First-principles data

* Br2 Cl1 Cs3 in P-3m1, #164: LDA G_VRH 6.86 GPa, Hill-averaged Young's modulus 18.21 GPa, elastic stiffness c11 26.73 GPa, elastic stiffness c12 10.17 GPa, elastic stiffness c13 15.60 GPa
* Mg5 Pb1 S1 Se5 in R3, #146: PET-OMAD-S (machine-learned potential) G_VRH 10.37 GPa, Hill-averaged Young's modulus 28.65 GPa, elastic stiffness c11 57.98 GPa, elastic stiffness c12 41.65 GPa, elastic stiffness c13 31.24 GPa, elastic stiffness c33 45.41 GPa
* As2 Cs1 K1 Zn2 in P-3m1, #164: BLYP G_VRH 19.61 GPa, Hill-averaged Young's modulus 48.21 GPa, elastic stiffness c11 77.04 GPa, elastic stiffness c12 22.09 GPa, elastic stiffness c13 9.55 GPa, elastic stiffness c33 44.21 GPa
* O1 Pb1 in Fm-3m, #225: N12 G_VRH 38.23 GPa, Hill-averaged Young's modulus 101.3 GPa, elastic stiffness c11 166.9 GPa, elastic stiffness c12 61.47 GPa, elastic stiffness c44 30.77 GPa, ν (Hill average) 0.325
* Ir4N in Pm-3m: PBEsol (remark: doubtful: two programs disagree under PBEsol) G_VRH 74.85 GPa, Hill-averaged Young's modulus 209.2 GPa, elastic stiffness c11 531.5 GPa, elastic stiffness c12 244.1 GPa, ν (Hill average) 0.397, speed of sound (longitudinal, polycrystalline) 4.706 km/s
* Co8Ge in I4/mmm: PET-OMat-S (machine-learned potential) G_VRH 83.78 GPa, Hill-averaged Young's modulus 215.0 GPa, elastic stiffness c11 289.2 GPa, elastic stiffness c12 84.75 GPa, elastic stiffness c13 123.9 GPa, elastic stiffness c33 241.9 GPa
* Zr2In2C in R-3m: PET-OMAD-S (machine-learned potential) G_VRH 29.30 GPa, Hill-averaged Young's modulus 79.60 GPa, elastic stiffness c11 176.2 GPa, elastic stiffness c12 49.45 GPa, elastic stiffness c13 44.04 GPa, elastic stiffness c33 217.3 GPa
* InGa2AlAs4 in P-42m: PET-MAD-S 1.6 (machine-learned potential) G_VRH 35.58 GPa, Hill-averaged Young's modulus 89.66 GPa, elastic stiffness c11 94.08 GPa, elastic stiffness c12 45.61 GPa, elastic stiffness c13 46.47 GPa, elastic stiffness c33 95.54 GPa
* Br4 In1 Na2 Tl1 in Imma, #74: PET-MAD-S 1.6 (machine-learned potential) G_VRH 9.48 GPa, Hill-averaged Young's modulus 24.64 GPa, highest Γ-point phonon frequency of the simulation cell 166.2 cm-1, energy difference ΔE with respect to the P2/m arrangement having 46% dissimilar-atom pairs 2.073 meV per atom, ν (Hill average) 0.300, speed of sound (longitudinal, polycrystalline) 2.708 km/s
* As4 B1 Ga1 In2 in I-42m, #121: PET-OMAD-S (machine-learned potential) G_VRH 33.98 GPa, Hill-averaged Young's modulus 87.33 GPa, elastic stiffness c11 96.60 GPa, elastic stiffness c12 53.66 GPa, elastic stiffness c13 51.08 GPa, elastic stiffness c33 104.2 GPa
* Cs2 Cu2 Te4 Zr1 in C222, #21: PET-OMat-S (machine-learned potential) G_VRH 13.33 GPa, Hill-averaged Young's modulus 32.89 GPa, ν (Hill average) 0.233, speed of sound (longitudinal, polycrystalline) 2.693 km/s, shear sound speed (polycrystalline) 1.588 km/s, elastic-constant Debye temperature TD 160.6 K
* In1 Mg1 Ni1 Rh1 in F-43m, #216: PET-OMat-S (machine-learned potential) G_VRH 36.03 GPa, Hill-averaged Young's modulus 98.38 GPa, elastic stiffness c11 135.7 GPa, elastic stiffness c12 114.9 GPa, elastic stiffness c44 77.04 GPa, ν (Hill average) 0.365
* Co2 Mn2 Ni5 in C2/m, #12: MEAM (force field) G_VRH 74.63 GPa, Hill-averaged Young's modulus 197.1 GPa, ν (Hill average) 0.321, speed of sound (longitudinal, polycrystalline) 5.743 km/s, shear sound speed (polycrystalline) 2.952 km/s, elastic-constant Debye temperature TD 439.5 K
* La4GeAsTe2 in P2/m: PET-MAD-S 1.6 (machine-learned potential) G_VRH 31.31 GPa, Hill-averaged Young's modulus 78.18 GPa, ν (Hill average) 0.248, speed of sound (longitudinal, polycrystalline) 3.904 km/s, shear sound speed (polycrystalline) 2.259 km/s, elastic-constant Debye temperature TD 234.1 K
* Co2 Fe9 Ni1 in P4/mmm, #123: EAM (force field) G_VRH 71.28 GPa, Hill-averaged Young's modulus 188.1 GPa, elastic stiffness c11 306.4 GPa, elastic stiffness c12 65.76 GPa, elastic stiffness c13 150.8 GPa, elastic stiffness c33 212.1 GPa
* Cu2 Mg1 S4 Si1 in I-42m, #121: PET-OMat-S (machine-learned potential) G_VRH 29.63 GPa, Hill-averaged Young's modulus 78.64 GPa, elastic stiffness c11 105.1 GPa, elastic stiffness c12 66.09 GPa, elastic stiffness c13 61.97 GPa, elastic stiffness c33 93.85 GPa
* Al3 Co5 in P3m1, #156, on the lattice of Cu5Al3: EAM (force field) G_VRH 36.70 GPa, Hill-averaged Young's modulus 97.08 GPa, elastic stiffness c11 147.6 GPa, elastic stiffness c12 78.55 GPa, elastic stiffness c13 59.97 GPa, elastic stiffness c33 133.6 GPa
* Al1 As4 Ga6 P3 in Imm2, #44: PET-MAD-S 1.6 (machine-learned potential) G_VRH 43.64 GPa, Hill-averaged Young's modulus 108.2 GPa, ν (Hill average) 0.240, empirical Vickers hardness estimate 6.589 GPa, speed of sound (longitudinal, polycrystalline) 5.279 km/s, shear sound speed (polycrystalline) 3.086 km/s
* Co1 In1 Ni2 Sb1 in P3m1, #156: PET-OMat-S (machine-learned potential) G_VRH 49.02 GPa, Hill-averaged Young's modulus 130.1 GPa, elastic stiffness c11 203.0 GPa, elastic stiffness c12 129.8 GPa, elastic stiffness c13 65.51 GPa, elastic stiffness c33 208.0 GPa
* C15 HfW2 in Fd-3m, #227, on the lattice of TaW2: PET-MAD-S 1.6 (machine-learned potential) G_VRH 111.1 GPa, Hill-averaged Young's modulus 286.4 GPa, elastic stiffness c11 343.9 GPa, elastic stiffness c12 168.2 GPa, elastic stiffness c44 129.9 GPa, ν (Hill average) 0.289
* Al3 As5 In4 P2 in R3m, #160: PET-MAD-S 1.6 (machine-learned potential) G_VRH 31.75 GPa, Hill-averaged Young's modulus 81.69 GPa, elastic stiffness c11 111.2 GPa, elastic stiffness c12 42.98 GPa, elastic stiffness c13 34.98 GPa, elastic stiffness c33 125.6 GPa
* ordered AlP0.375Sb0.625 in P3m1, #156: PET-OMAD-S (machine-learned potential) G_VRH 28.92 GPa, Hill-averaged Young's modulus 74.78 GPa, elastic stiffness c11 98.01 GPa, elastic stiffness c12 43.18 GPa, elastic stiffness c13 35.11 GPa, elastic stiffness c33 119.7 GPa
* Rb2ReF6 in P-3m1, on the lattice of K2ReF6: SevenNet-0+D3(BJ) (machine-learned potential) G_VRH 18.68 GPa, Hill-averaged Young's modulus 49.76 GPa, elastic stiffness c11 78.92 GPa, elastic stiffness c12 40.92 GPa, elastic stiffness c13 36.72 GPa, elastic stiffness c33 62.83 GPa
* Cu2 Ga3 Ni1 Sc2 Zr1 in Imm2, #44: SevenNet-0 (machine-learned potential) G_VRH 19.69 GPa, Hill-averaged Young's modulus 55.70 GPa, highest Γ-point phonon frequency of the simulation cell 214.3 cm-1, energy per atom referenced to the Amm2 atomic arrangement 0.648 meV per atom, ν (Hill average) 0.414, speed of sound (longitudinal, polycrystalline) 4.542 km/s
* In1 Lu1 Sr2 Te4 in P2/m, #10: PBEsol+D3 G_VRH 25.23 GPa, Hill-averaged Young's modulus 63.12 GPa, ν (Hill average) 0.251, speed of sound (longitudinal, polycrystalline) 3.495 km/s, shear sound speed (polycrystalline) 2.015 km/s, elastic-constant Debye temperature TD 208.5 K
* Ta4ZnGaC2 in P-6m2: PET-OMAD-S (machine-learned potential) G_VRH 99.54 GPa, Hill-averaged Young's modulus 252.5 GPa, elastic stiffness c11 308.7 GPa, elastic stiffness c12 110.0 GPa, elastic stiffness c13 131.5 GPa, elastic stiffness c33 270.9 GPa
* HfZrMo2Si2 in Pmn21: PET-MAD-S 1.6 (machine-learned potential) G_VRH 105.2 GPa, Hill-averaged Young's modulus 258.4 GPa, ν (Hill average) 0.228, speed of sound (longitudinal, polycrystalline) 5.895 km/s, shear sound speed (polycrystalline) 3.501 km/s, elastic-constant Debye temperature TD 451.6 K
* As1 C4 Hf5 in Immm, #71: MACE-MPA-0 (machine-learned potential) G_VRH 134.9 GPa, Hill-averaged Young's modulus 331.5 GPa, ν (Hill average) 0.228, speed of sound (longitudinal, polycrystalline) 5.623 km/s, shear sound speed (polycrystalline) 3.337 km/s, elastic-constant Debye temperature TD 457.4 K
* Al4 As4 In1 P1 in Imm2, #44: MACE-MPA-0 (machine-learned potential) G_VRH 33.35 GPa, Hill-averaged Young's modulus 87.57 GPa, ν (Hill average) 0.313, empirical Vickers hardness estimate 5.036 GPa, speed of sound (longitudinal, polycrystalline) 5.641 km/s, shear sound speed (polycrystalline) 2.944 km/s
* Ca2 Ge1 O4 in I4/mmm, #139, at 16 GPa: rigid-ion Morse (force field) G_VRH 95.03 GPa, Hill-averaged Young's modulus 252.1 GPa, elastic stiffness c11 385.6 GPa, elastic stiffness c12 159.1 GPa, elastic stiffness c13 174.3 GPa, elastic stiffness c33 394.9 GPa
* ordered Ta0.25Nb0.75N in C2/m, #12: PET-OMat-S (machine-learned potential) G_VRH 176.3 GPa, Hill-averaged Young's modulus 449.1 GPa, highest Γ-point phonon frequency of the simulation cell 643.1 cm-1, energy per atom referenced to the Pmm2 atomic arrangement -0.889 meV per atom, ν (Hill average) 0.274, speed of sound (longitudinal, polycrystalline) 7.584 km/s
* HgZn4S2Se3 in R3m: SevenNet-l3i5 (machine-learned potential) G_VRH 19.86 GPa, Hill-averaged Young's modulus 53.52 GPa, elastic stiffness c11 88.87 GPa, elastic stiffness c12 44.69 GPa, elastic stiffness c13 39.14 GPa, elastic stiffness c33 103.7 GPa